{"formula": "Mn3Ir2Pt10Ga", "sg": "Pmm2, #25", "case": "far configuration", "xc": "r²SCAN", "closest separation of the Ir atom pair [angstrom]": 6.159}
{"formula": "PtGe2(110) surface", "sg": "Pnnm, #58", "case": "4.2 Å thick layer", "xc": "WC", "remark": "doubtful: it includes the strain energy of another functional's geometry", "specific surface energy [J/m²]": 1.08}
{"formula": "KBiSe2", "sg": "R3m", "case": "neutral Se vacancy (site 1 of 2), 28-atom cell, from the pure elements", "xc": "vdW-DF-cx", "remark": "doubtful: it includes the strain energy of another functional's geometry", "E_form [eV]": 2.21}
{"formula": "MnAuZn6", "sg": "P4/mmm, #123", "xc": "HSE06", "DOS within ~0.4 eV of E_F [states/eV per atom]": 0.230, "near-E_F spin polarization [%]": -12.42, "G_H [GPa]": 31.59, "E_Hill [GPa]": 84.43, "elastic stiffness coefficient c11 [GPa]": 137.0, "elastic stiffness coefficient c12 [GPa]": 38.21}